Compound	Space group	System	Theory	Pairing energy (Mg_Hf^2- + W_Hf^2+ -> (Mg_Hf-W_Hf)^0, positive means attraction) [eV]	Pairing energy (Mg_Hf^2- + W_Hf^+ -> (Mg_Hf-W_Hf)^-, positive means attraction) [eV]	Pairing energy (Mg_Hf^2- + W_Hf^0 -> (Mg_Hf-W_Hf)^2-, positive means attraction) [eV]	Pairing energy (Mg_Hf^2- + W_Hf^- -> (Mg_Hf-W_Hf)^3-, positive means attraction) [eV]
monoclinic hafnium dioxide	P21/c, no. 14	W–Mg complex (W_Hf–Mg_Hf)	hybrid DFT (HSE06)	1.19	0.69	0.16	-0.29